First-principles data

When O vacancy close to the Si(001)/SiO2 interface (1.1 Å into the amorphous SiO2 from interface 1) is calculated with TASK (remark: one site in one model; shallow levels aren't counted), the stable charge across the gap of Si is 0.00 e.

When O vacancy close to the Si(001)/HfSiO4 interface (1.2 Å into the amorphous HfSiO4 from interface 2, the lower (001) face of Si against HfSiO4, at a site bonded to 1 Hf + 1 Si) is calculated with HISS (remark: one site in one model; shallow levels aren't counted), the stable charge across the gap of Si is 0.00 e.